{"formula": "a-Si₃N₄ with 4.3 NH₂/nm² and 4.3 NH/nm²", "case": "tricarbonyl(1,3-cyclohexadiene)ruthenium adsorbed, 1.16 nm² supercell", "xc": "transition-state theory on rev-vdW-DF2//r²SCAN+rVV10", "remark": "not checked against measurements; one patch of a glass that a learned potential made; the slab has a lower form", "Arrhenius activation energy E_a,des for desorption of the intact molecule, T = 250 °C [eV]": 0.58, "log10 of the molecular desorption rate constant in s⁻¹ at 150 °C": 10.8, "log10 of the molecular desorption rate constant in s⁻¹ at 250 °C": 12.2, "log10 of the molecular desorption rate constant in s⁻¹ at 350 °C": 13.0}